Computed values

compound & space group & system & theory & ΔE_sub [eV] \\
\hline
trigonal silver aluminum sulfide & No. 156 & Pb on the Al site, 1 out of 9 & MACE-MPA-0+D3(BJ) (machine-learned potential) & 2.8 \\
BeZnSe2 & P-4m2 & S substituting for Se, 1 in 16 & r2SCAN & -0.4 \\